Simulation summary

Task: estimate the HSE06 ΔSCF on r2SCAN+rVV10 geometries result for a surface In atom (bonded to 4 O, and to 2 F of the adsorbate; 1.3 Å below the adsorbate-free surface's top heavy atom) beside reacted MoF6 (turned into F6MoO (with O from the slab, on In and Zn)) on amorphous InGaZnO4 with 6.9 OH groups/nm² (adsorbate coverage of 0.86 per nm²) (remark: its lab check passed, but had no case like this; one small patch, and a learned potential made the glass; the surface is metastable, as it has a lower form; other products may be lower).
Answer: In 3d5/2 BE shift from the substrate signal 0.94 eV